Q: What does PBEsol at r2SCAN's lattice give for C on O's site next to Ta on Hf's site in monoclinic HfO2 (space group P21/c) (charge -2, at a 4-fold site of O, C1 symmetry)?
A: The d(C–Ta) at the defect is 2.013 Å.